Simulation summary

bare Ru(0001), reaction Hf(NO3)4 → HfN4O12* (with its ring open) at a full inhibitor layer of aniline (bound by aniline → C6H6N* + ½ H2; 1.9 per nm²), 1.57 nm² cell
functional: rev-vdW-DF2//r²SCAN+rVV10
remark: not checked against measurements
reaction energy with the products still adsorbed, referenced to the separated reactants: -4.34 eV

dissociation of adsorbed BF into adsorbed B and F on Mo(110)
functional: optB88-vdW//rev-vdW-DF2
remark: not checked against measurements
reaction energy E_rxn, non-interacting separate adsorbates: 0.35 eV